DFT results

[B2GP-PLYP-D3(BJ)//ωB97X-D3(BJ)] gas-phase dissociation Mg(NH2)(NEt2) → Mg(NH2) + NEt2 (remark: not checked against measurements): 0 K bond dissociation energy = 3.04 eV
[PBEsol (partly with r2SCAN force constants) + T-matrix and Boltzmann transport] C in Fd-3m, Sb on C's site, neutral, 1 unpaired electron, 1e20 defects/cm³, 300 K, relaxation-time approximation (remark: the same calculation in r2SCAN missed its lab check; leaves out scattering by the defect's spin or reorientation; rough, as its electronic state depends on the k-points; the force constants are rough; sensitive to a small gap between the defect's levels): frequency below which phonons carry 50% of the heat = 13 THz, mean free path below which phonons carry 50% of the heat = 100 nm
[LAK on r2SCAN geometries] amorphous InGaZnO4 generated with a cooling rate of 270 K/ps, O atom (bonded to 1 In, 1 Ga and 1 Zn; 2.66 Å from the defect) at an O vacancy (charge 0; the missing O was bonded to 2 In and 2 Zn; nearest metals Zn at 1.7 Å, In at 1.9 Å, In at 2.1 Å, Zn at 2.6 Å and Zn at 3.2 Å) (remark: such values missed their lab check; a learned potential made the glass): ¹⁷O quadrupole coupling constant (C_Q) = 4.84 MHz
[r²SCAN] heavily doped Ge (Fd-3m) with Te substituting for 1.56% of the host atoms (6.8×10²⁰ cm⁻³), periodic dopants in the neutral charge state, undoped r2SCAN lattice vectors, spin-orbit effects omitted, bottom of the conduction band taken at L (remark: not checked against measurements): Γ-valley energy relative to the conduction band minimum in the undoped host = -0.062 eV, change in Γ-valley energy upon doping, measured from the conduction band edge = 0.035 eV, position of the conduction band's Δ minimum (k = 0.81 ΓX) with respect to Ec before doping = 0.346 eV, change from undoped to doped in the band-edge-referenced energy of the conduction valley 0.81 of the way from the zone centre to X = -0.082 eV
[HSE06] trivalent germanium center (three Ge-Ge back bonds) plus added fluorine near the (001) Ge/HfO2 boundary, 0.4 Å beneath the top (001) surface of Ge in contact with HfO2, interface 1 (remark: one site in one model; shallow levels aren't counted; a lower structure may be missing): most stable charge state over the full Ge bandgap = 0.00 e
[r2SCAN+rVV10] amorphous SiO2 with 4.1 OH/nm², full inhibitor layer of hexafluoroacetylacetone (enol) (bound by Hhfac + OH* → C5HO2F6* + H2O), lateral cell area 1.45 nm², 2.8 molecules per square nanometre (remark: one patch of a glass that a learned potential made; the full layer is unfavourable at 200 °C and 100 Pa; the slab has a lower form; this layer may not form): mean O-Si bond length to the surface = 1.66 angstrom, mean Q_Bader of a molecule's largest adsorbed fragment = -0.86 e, change in the surface-normal dipole moment per cell compared with the uninhibited surface, positive if its positive end is on the vacuum side = 0.16 e Å
[rev-vdW-DF2] substitutional W at the Co site 3.0 Å below the Co/Si-terminated CoSi(100) surface (remark: this method missed its lab check on pure metals): ΔE_seg (this site minus the equivalent site at 4.3 Å depth) = -0.25 eV
[RPBE//rev-vdW-DF2] MoCl4 adsorbed on Mo(110) (remark: the same calculation in rev-vdW-DF2 missed its lab check; some starts fell apart, so it may be short-lived): ΔE_ads (negative for stable adsorption) = -3.59 eV, energy of formation from Mo(s), HCl(g) and H2(g) = -4.28 eV
[r²SCAN] interstitially dissolved O at the 53° asymmetric (12 -10 -2 3)/(-4 -6 10 13) grain boundary of hcp Ru, MLIP stability rank 65/161 (rank 1 most stable), solute coverage 0.77 atoms/nm²: smallest distance between an oxygen atom and any ruthenium atom = 1.95 angstrom, Bader charge qB of the O impurity = -0.99 e, O solute Voronoi volume = 10.8 Å³
[rev-vdW-DF2//r2SCAN+rVV10] amorphous HfO2 film surface carrying 6.7 fluorine atoms per nm², reaction Hf* + F* + HBr(g) → HfBr* + HF(g) at a top Hf atom (originally bonded to 5 F and 1 O), periodic surface cell, 1.19 nm² in area (remark: not checked against measurements; one patch of a glass that a learned potential made; the surface is metastable, as it has a lower form): reaction energy of ligand uptake = 0.19 eV
[r2SCAN with semicore states] amorphous Ga-Zn-O with Ga:Zn = 1:5, O atom (bonded to 4 Zn at 1.96 to 2.10 Å), quenched structure 2, no defects (remark: such values missed their lab check; a learned potential made the glass): ¹⁷O quadrupole coupling constant (C_Q) = 5.16 MHz
[HSE06] Sb adatom defect on a suspended 1T-HfSe2 monolayer (remark: such values missed their lab check): (1+/2+) defect level above the top of the valence band = 0.23 eV, (1+/2+) defect level below the bottom of the conduction band = 1.13 eV, ε(+2/+1) − E_vac = -5.90 eV, (0/1+) defect level above the top of the valence band = 0.87 eV, (0/1+) defect level below the bottom of the conduction band = 0.49 eV, ε(+1/0) − E_vac = -5.26 eV
[CCSD(T) with measured sublimation enthalpies and rev-vdW-DF2's formation energy of the solid] reaction 2 Ni(acac)2(g) + 8 Al(CH3)2Cl(g) → Ni2Al3(s) + 4 Al(acac)Cl2(g) + Al(CH3)3(g) + 13 CH3(g), acac: acetylacetonate: reaction enthalpy at 298 K = 10.32 eV
[PBE0-D3(BJ) on r2SCAN+rVV10 geometries] AlN (amorphous), reaction Al-N + HCl → Al-Cl + H-N of one molecule with one Al-N bond, for one 1.89 Å bond chosen as representative, with 4 N around the Al under attack and 4 Al around the leaving N, at 100°, 121° and 122° to the bond (remark: a learned potential made the glass; the molecule falls apart with no barrier; the attacked bond doesn't fully break): calculated cell bandgap at the Γ point after the reaction = 4.04 eV
[HSE06 ΔSCF on r2SCAN geometries] amorphous In-Ga-Zn oxide (In:Ga:Zn = 2:3:1), Ga atom (neighbours O at 1.96, 1.97, 2.00 and 2.04 Å; H at 1.63 and 1.78 Å; nearest metal Ga at 2.93 Å; 1.63 Å from the defect) at an O vacancy holding two H (charge 0; as two H on metals; the missing O was bonded to 1 In and 2 Ga; nearest metals Ga at 1.8 Å, In at 2.1 Å, Ga at 2.5 Å, Zn at 3.3 Å and Ga at 3.4 Å) (remark: not checked against measurements; a learned potential made the glass): Ga 2p XPS binding energy shift vs. the mean over Ga atoms in the defect-free film = -0.60 eV
[r2SCAN molecular dynamics] HCl-modified H:Si(100)-(2×1) (0.8 added HCl/nm², originally one H per dimer atom), recoil ejection of H from the surface, H atom 0.49 Å below the topmost atom, with 1 H-Si bond to the surface, recoil along the outward surface normal, 1.18 nm² cell, 0 K (remark: not checked against measurements): estimated residual outward kinetic energy of H after escape, for a recoil energy of 3.693 eV = 0.09 eV, estimated residual outward kinetic energy of H after escape, for a recoil energy of 5.203 eV = 1.65 eV
[RPBE ΔSCF on r2SCAN+rVV10 geometries] gaseous butane, C atom (bonded to 3 H and C; one of 2 alike), gas phase, single molecule: vacuum-referenced C 1s core-level binding energy calibrated against one experimental peak = 290.44 eV, C 1s binding energy shift relative to C bonded to 4 H in gas-phase CH4 = -0.40 eV
[HSE06+D3(BJ)//r2SCAN+rVV10] 6-atom W nanocluster on a single-layer 1T-PtSe2 nanosheet, most favorable adsorption geometry found, cluster unreacted with the surface (remark: the same calculation in r2SCAN+rVV10 missed its lab check; a larger cell may hold a lower, longer shape; rests on an intact structure that is metastable against reacting with the surface): Eb = (E_slab + n E_atom − E_cluster/slab)/n = 5.18 eV, E_4 + E_2 − EN (adsorbed clusters, N the total number of atoms) = 5.76 eV
[ωB97M-V//r2SCAN+rVV10] fluorinated w-ZnO(10-10) (11.9 F/nm²), reaction Zn(PMe3)* + 2 F* → Zn vacancy + ZnF2(PMe3)(g) at a top Zn atom (originally bonded to 4 F and 1 O), periodic surface cell, 1.34 nm² in area (remark: not checked against measurements; a state may be metastable; the surface is metastable, as it has a lower form): ΔE_des of the etch product = 2.98 eV
[r²SCAN] Mn at the Rh/SiO2 coincidence phase boundary, (111) plane of Rh against the O-terminated (0001) plane of α-quartz SiO2, one solute atom per 0.81 nm², with SiO2 strained -1.5% and -1.5% to fit a 13:4 surface-cell match at 13.9° rotation (remark: not checked against measurements; an idealized interface, with no sites tried inside the SiO2; the host has moments that may be an artifact; the fracture surfaces are metastable; the bare oxygen-rich face may have a lower form): fracture-surface segregation energy of a solute in Rh, from a bulk substitutional site to the Rh fracture surface, negative if bound = -0.86 eV
[HISS] nitrogen substituting for oxygen in amorphous indium gallium zinc oxide (In:Ga:Zn = 2:1:1), 3-fold O site, pre-defect distances 1.83/1.84 Å to Ga and 2.03 Å to Zn (remark: a learned potential made the glass; not checked against measurements, and a related check on crystals missed; a single hole may be bound too weakly; one site in one model): correlation energy U = -0.04 eV
[B3LYP-D4/C-PCM] transition state in the aqueous cleavage of the Al-O bond of Al(OH)2(H2O)-OAl(OH)2(H2O) (a cluster model of Al2O3) by water, 3 further explicit waters, in pure water, hydrolysis; at this point: Al-O breaks: distance between the central Al and the leaving O = 2.747 angstrom, magnitude of the imaginary wavenumber = 112 cm-1
[r2SCAN+rVV10] anatase TiO2 with 4 Ta for Ti and 1 Ti vacancy in 16 formula units, lowest arrangement found, stress-free, space group P-4m2, the ideal anatase cell's axes a ≤ b (remark: not checked against measurements): a-axis lattice constant = 3.833 angstrom, cell length b = 3.833 angstrom, cell length c = 9.452 angstrom, volume per formula unit = 34.72 Å³
[rev-vdW-DF2] one Pb atom on a substrate-free 1H-TaS2 single layer with an isolated S vacancy in the upper atomic plane of S, at its adsorption site for approach from above, sheet supercell of 47 atoms: E_vac − EF on the atom's side = 5.63 eV
[rev-vdW-DF2] CHCCHC adsorbed on θ-CuAl2(001) with Al termination (remark: this method missed its lab check; the surface itself rearranges): formation energy with CH4(g) and H2(g) as reference states = 5.79 eV
[RPBE//rev-vdW-DF2] surface reaction Ta(HBr)(NH)Br* → Ta(NH)Br* + HBr* on the N termination of ε-phase TaN(10-11) (remark: this method puts whole depositions too far uphill): reaction energy relative to isolated adsorbed species, without coadsorbate interactions = -0.49 eV
[r2SCAN+rVV10] initially bare MgO(100) surface at HF coverage of 11.4 nm⁻², periodic surface cell, 1.41 nm² in area (remark: a rebuilt layer, which a real surface needn't reach; from a provisional projection): ICOHP(F-Mg), mean for added F bonded to 3 Mg = -1.23 eV, average F–Mg ICOBI of added F atoms coordinated to 3 Mg = 0.10
[r²SCAN] fcc Ir(111) with one adsorbed N atom per cell, 102 Å² surface cell (remark: not checked against measurements): share of surface-reflected electrons that conserve k∥ = 0.61, interband reflection probability of electrons = 0.43
[ωB97X-D3(BJ)] gaseous TiHCl3, name: trichlorohydridotitanium: energy of zero-point vibrations = 0.295 eV, smallest harmonic wavenumber = 112 cm-1, highest vibrational frequency in the harmonic approximation = 1895 cm-1
[r2SCAN+rVV10] Cu2O(100) with 5.6×10¹⁴ cm⁻² bridging OH (copper native oxide model), reaction [C2H3O2]* + MoCl5 → Cl* + [C2H3O2]MoCl4* at a full inhibitor layer of acetic acid (bound by AcOH + OH* → C2H3O2* + H2O; 5.6 per nm²), less one molecule per cell,, 1.43 nm² of surface per supercell (remark: not checked against measurements; in the adsorbed product the ligand only bridges to the surface): ΔEr for forming the adsorbed products from the non-interacting reactants = -1.87 eV
[optB88-vdW//rev-vdW-DF2] SiHF2* on Si-terminated TaSi2(10-12) (remark: the same calculation in rev-vdW-DF2 missed its lab check): formation energy w.r.t. HF(g) + SiH4(g) + H2(g) = -3.15 eV
[r2SCAN-D4//ωB97X-D3(BJ)] product complex of the gas-phase reaction HfCp2Cl2 + Si(OH)2(OSiH3)2 → Hf(OSi(OH)(OSiH3)2)CpCl2 + CpH, singlet; second reactant: a molecular model of a geminal silanol; surface modeled: silica (remark: not checked against measurements): ΔH(298 K) relative to separated reactants = -62.5 kJ mol⁻¹